Simulation summary

Cu$_{6}$SnWSe$_{4}$S$_{4}$ (space group Imm2, No. 44), biaxially strained by +0.8% in the (010) plane by DFT-PBEsol => ΔE vs. the undeformed cell 0.812 meV atom⁻¹, average in-plane stress (tensile positive) 0.789 GPa
PbNb$_{2}$O$_{6}$ (space group C2/m, No. 12), biaxially strained by +1.5% in the (001) plane by DFT-PBEsol => ΔE vs. the undeformed cell 3.924 meV atom⁻¹, average in-plane stress (tensile positive) 2.832 GPa
Ca2Co2BSi (space group Immm), -3% biaxial strain in the (100) plane by DFT (LDA) (remark: doubtful) => ΔE vs. the undeformed cell 15.14 meV atom⁻¹
In$_{5}$AlP$_{4}$As$_{2}$ (space group P3m1, No. 156), +2.4% biaxial strain parallel to (0001), zero out-of-plane strain by GFN1-xTB (tight binding) => ΔE vs. the undeformed cell 12.71 meV atom⁻¹, average in-plane stress (tensile positive) 3.112 GPa
Mg5ZnTe6 (space group P-31m), +2% uniaxial strain along [0001], other dimensions held by DFT-PBEsol => ΔE vs. the undeformed cell 2.964 meV atom⁻¹, tension-positive uniaxial stress 1.752 GPa
Sc$_{2}$CS (space group R3m, No. 160), +2% biaxial strain parallel to (0001), zero out-of-plane strain by SevenNet-0 (machine-learned potential) => ΔE vs. the undeformed cell 9.573 meV atom⁻¹, average in-plane stress (tensile positive) 4.836 GPa
Mg$_{2}$SiO$_{4}$ (space group P-3m1, No. 164), ε_[11-20] = +3.6%, uniaxial by DFT-PBEsol => ΔE vs. the undeformed cell 5.095 meV atom⁻¹, tension-positive uniaxial stress 4.165 GPa
ordered Cd$_{0.25}$Hg$_{0.75}$Te (space group Amm2, No. 38), strained +5.4% in shear between [001] and [100] by DFT-r2SCAN => ΔE vs. the undeformed cell 6.183 meV atom⁻¹, shear stress 1.060 GPa
Zr$_{3}$GeO$_{8}$ (space group I-42m, No. 121), strained +1.5% in shear between [001] and [110] by MS0 => ΔE vs. the undeformed cell 0.232 meV atom⁻¹, shear stress 0.449 GPa
wurtzite ZnTe, ε_[11-20] = -1.5%, uniaxial by DFT-r2SCAN => ΔE vs. the undeformed cell 1.431 meV atom⁻¹, tension-positive uniaxial stress -1.050 GPa
ScNiAs (space group F-43m, No. 216), biaxially strained by -1% in the (001) plane by DFT-PBEsol => ΔE vs. the undeformed cell 2.606 meV atom⁻¹, average in-plane stress (tensile positive) -2.518 GPa
BaSrCdAs$_{2}$ (space group Cmc2$_{1}$, No. 36), biaxially strained by -2% in the (001) plane by DFT-PBEsol => ΔE vs. the undeformed cell 6.736 meV atom⁻¹, average in-plane stress (tensile positive) -1.866 GPa